Calculated properties

At the r²SCAN level, FeNi2Te3 (R-3c) shows a formation energy of -0.05 eV per atom.

At the OFR2 level, Sc$_3$As$_2$Se (Immm, #71) shows a formation energy of -1.64 eV per atom.

According to PET-OMAD-S (machine-learned potential), ScNaS$_2$ (R$\bar{3}$m, #166) has a formation energy of -1.53 eV per atom.

According to r2SCAN+SOC, Sc$_2$GeSe (P6$_3$/mmc, #194) has a formation energy of -1.43 eV per atom.